Simulation summary

crystal & theory & remark & pKa value at 25 °C \\
\hline
aqueous protolytic equilibrium [Sn(NH₃)₂(H₂O)₂]²⁺ ⇄ [Sn(NH₃)₂(OH)(H₂O)]⁺ + H⁺ & ωB97M-V/C-PCM//B3LYP-D4 with no outer waters and a literature proton hydration energy & the same calculation in ωB97M-V/SMD missed its lab check & -3.2 \\